1. CoAlSi [P2_1/m]: PBEsol+DMFT calculated band gap Eg 0.00 eV